With PET-OMat-S (machine-learned potential), we obtain for Ba2LiAg3InGe3 [P-4m2] a θD from the mean sound velocity of 196.2 K.

Calculations on NiRuSi [Pnma, orthorhombic] with r²SCAN yield a θD from the mean sound velocity of 502.1 K.

Calculations on CuHfInS3 [P21/m, monoclinic] with PET-OMat-S (machine-learned potential) yield a θD from the mean sound velocity of 223.7 K.

With PET-OMat-S (machine-learned potential), we obtain for Mn6Fe5Ge [Cmmm] a θD from the mean sound velocity of 440.7 K.